compound	symmetry	case	method	²⁷Al quadrupolar coupling constant [MHz]	net spin within the atom's Voronoi cell [electrons]
alpha-Al₂O₃	R3̄c, No. 167	Mg_Al defect, charge 0, spin 1/2, about C1 symmetry, nucleus: Al with 6 O at 1.83 to 1.98 Å, 1.87 Å from the atom with the most spin	DD-PBE0 on HSE06 geometries	-2.49	-0.009